{"compound": "rhombohedral IrAg2Br6", "space_group": "R-3, no. 148", "method": "HISS", "electronic DOS in a window of about ±0.2 eV centered on the Fermi energy [states/eV per atom]": 0.826}
{"compound": "CsHgN3O6", "space_group": "R3", "system": "-4.5% biaxial strain in the (0001) plane, other dimensions held", "method": "WC", "remark": "doubtful", "harmonic average of the effective mass of holes over crystal directions [m₀]": 1.233}
{"compound": "tetragonal NiFe2W", "space_group": "P4/mmm, no. 123", "system": "(001) plane strained biaxially by -1.6%", "method": "DFT (r2SCAN)", "calculated VBM–CBM gap [eV]": 0.00}
{"compound": "tetragonal Pt6TiLi", "space_group": "P4/mmm, no. 123", "method": "DFT (r2SCAN)", "crystallographic density Dx [g cm⁻³]": 17.36, "average nearest-neighbor distance [Å]": 2.738, "unit-cell parameter a [Å]": 3.901, "lattice constant c [Å]": 7.702, "mean Li-site bond distance (CN = 12) [Å]": 2.743}
{"compound": "monoclinic Al2PtCo", "space_group": "P21, no. 4", "system": "uniaxially strained by -1.5% along [100]", "method": "hybrid DFT (HSE06)", "calculated VBM–CBM gap [eV]": 0.00}
{"compound": "orthorhombic GaAgSe2", "space_group": "Fdd2, no. 43", "method": "DFT (r2SCAN)", "unit-cell parameter a [Å]": 8.499, "b-axis lattice constant [Å]": 8.500, "lattice constant c [Å]": 11.01, "crystallographic density Dx [g cm⁻³]": 5.604, "average nearest-neighbor distance [Å]": 2.479, "experimental value": "GaAgSe2 (I-42d): density 5.71 g/cm³ (single crystal)"}
{"compound": "Cd4HgS4Te", "space_group": "Cm", "method": "mBEEF", "electron effective mass m* [m₀]": 0.12}
{"compound": "Ta5Ru", "space_group": "C2/m", "system": "-1.5% biaxial strain in the (001) plane", "method": "DFT (r2SCAN)", "unit-cell parameter a [Å]": 10.18, "b-axis lattice constant [Å]": 3.198, "lattice constant c [Å]": 6.587, "crystallographic density Dx [g cm⁻³]": 16.44, "average nearest-neighbor distance [Å]": 2.770, "minimum first-shell distance around Ta [Å]": 2.753}